Cs<sub>2</sub>LiAlF<sub>6</sub> (P-3m1, No. 164) | DFT (r2SCAN) | mean atomic volume: 16.5 Å³ per atom
lead bismuth oxybromide (Cmcm, No. 63) | r²SCAN+rVV10 | mass per unit volume: 8.62 g cm⁻³ | energy above the convex hull of competing phases: -73 meV per atom | atomisation energy per atom: 3.95 eV atom⁻¹
CuMg(OH)<sub>2</sub>F<sub>2</sub> (Fdd2, No. 43) | r²SCAN+rVV10 | mean atomic volume: 8.6 Å³ per atom
Sr<sub>4</sub>CoO<sub>5</sub> (Pmmn, No. 59) | DFT (r2SCAN) | formation energy from the elements: -2.57 eV atom⁻¹
NaAgGa<sub>2</sub>Te<sub>4</sub> (I-4, No. 82) | DFT (r2SCAN) | net magnetic moment μ: 0.00 μB per atom
RbGaS<sub>3</sub> (P2<sub>1</sub>/c, No. 14) | DFT (r2SCAN) | first-step O<sub>2</sub> uptake by mass: 8.5 %
Na<sub>3</sub>MgAsS (P2<sub>1</sub>/m, No. 11) | r²SCAN+rVV10 | formation energy from the elements: -1.01 eV atom⁻¹
silver iodate (P2<sub>1</sub>/c, No. 14) | DFT (r2SCAN) | calculated energy gap: 2.74 eV; vs experimental value: AgIO3 (Pca21): band gap = 3.4 eV (approximate value)
LiAuAl<sub>2</sub> (Fm-3m, No. 225) | DFT (r2SCAN) | net magnetic moment μ: 0.00 μB per atom
KVO<sub>2</sub> (I-42d, No. 122) | r²SCAN+U | formation energy from the elements: -2.17 eV atom⁻¹
Ca<sub>2</sub>CoNiSi<sub>6</sub> (Amm2, No. 38) | DFT (r2SCAN) | calculated energy gap: 0.00 eV
V<sub>2</sub>F<sub>5</sub> (C2/c, No. 15) | r²SCAN+U | mass per unit volume: 3.72 g cm⁻³ | energy above the convex hull of competing phases: 49 meV per atom
Rb<sub>3</sub>Ag<sub>3</sub>Bi<sub>2</sub> (R-3m, No. 166) | r²SCAN+rVV10 | mass per unit volume: 6.13 g cm⁻³ | atomisation energy per atom: 2.44 eV atom⁻¹
K<sub>2</sub>HgI<sub>4</sub> (P2<sub>1</sub>, No. 4) | hybrid DFT (HSE06) | calculated energy gap: 3.02 eV
CsAlF4 (I41/a) | hybrid DFT (HSE06) | calculated minimum vertical gap between the valence and conduction bands: 9.33 eV
K<sub>2</sub>Ti<sub>2</sub>Sb<sub>2</sub>O (I4/mmm, No. 139) | DFT (r2SCAN) | mean atomic volume: 24.1 Å³ per atom
cesium hydride (Cmcm, No. 63) | hybrid DFT (HSE06) | calculated minimum vertical gap between the valence and conduction bands: 3.55 eV; vs experimental value: CsH (Fm-3m): band gap = 4.4 eV (at zero pressure)
spinel Lu<sub>2</sub>CdSe<sub>4</sub> | HSE06+D3 | mean atomic volume: 26.8 Å³ per atom
K<sub>2</sub>FeIO<sub>6</sub> (Fm-3m, No. 225) | DFT (r2SCAN) | largest atom-resolved magnetic moment: 3.86 μ_B | magnetization: 0.00 T | energy advantage of parallel spin alignment over the best alternative arrangement: -97 meV per magnetic atom
LaNi<sub>2</sub> (P6/mmm, No. 191) | DFT (PBE) | mass per unit volume: 7.30 g cm⁻³ | energy above the convex hull of competing phases: 19 meV per atom | atomisation energy per atom: 4.90 eV atom⁻¹ | DOS at E<sub>F</sub>: 1.35 per eV per atom
CrVN<sub>2</sub> (P6<sub>3</sub>/mmc, No. 194) | DFT (r2SCAN) | mass per unit volume: 6.25 g cm⁻³ | energy above the convex hull of competing phases: 80 meV per atom | atomisation energy per atom: 5.46 eV atom⁻¹ | DOS at E<sub>F</sub>: 0.09 per eV per atom
SrMgH4 (Cmc21) | DFT (PBE) | net magnetic moment μ: 0.00 μB per atom
MnO(SO4) (P4/n) | r²SCAN+U | net magnetic moment μ: 0.00 μB per atom
CdMnS2 (Pna21) | DFT (r2SCAN) | largest atom-resolved magnetic moment: 4.15 μ_B | magnetization: 0.00 T | energy advantage of parallel spin alignment over the best alternative arrangement: -97 meV per magnetic atom